Calculated properties

* monoclinic PtTaS₂Se₂ [C2/m]: MACE-MPA-0 (machine-learned potential) (remark: doubtful: it includes the strain energy of another functional's geometry) formation energy -0.56 eV per atom
* Ni2PI [Cm]: PBE formation energy -0.21 eV per atom
* hexagonal Sn₂NiFe [P6/mmm]: PBEsol formation energy -0.18 eV per atom
* Ni3CuAl [P213]: PBE formation energy -0.20 eV per atom
* monoclinic InCuCl₄ [P2/m]: r2SCAN+D4 formation energy -1.10 eV per atom
* orthorhombic MoSeTe [Imm2], Imm2-type order, 65% pairs of dissimilar atoms: rev-vdW-DF2 formation energy -0.46 eV per atom
* GaB3N2P2 [P-6m2]: vdW-DF-cx (remark: doubtful: it includes the strain energy of another functional's geometry) formation energy 0.12 eV per atom
* trigonal AlGa₇P₈ [P3m1]: PBEsol formation energy -0.42 eV per atom
* tetragonal PdCoNiMn [P4mm]: PBEsol formation energy 0.06 eV per atom
* monoclinic SiGe₅P₈ [Pm]: PBEsol formation energy 0.20 eV per atom
* cubic MnRu₂Nb [Fm-3m]: SevenNet-0 (machine-learned potential) formation energy -0.19 eV per atom
* orthorhombic Na₂S₃ [Cmc2₁]: r2SCAN formation energy -0.82 eV per atom [measured: Na2S3 (phase not stated): formation enthalpy -103.4 kcal/mol, or -0.8968 eV/atom (298 K)]